DFT results

According to RPBE, the (011) twin boundary in MnP-type NiSi with interstitial nitrogen (1.51 solute atoms per nm²) (remark: not checked against measurements) has a segregation energy from the same sort of site in bulk NiSi (negative if bound) (most stable site) of -0.42 eV.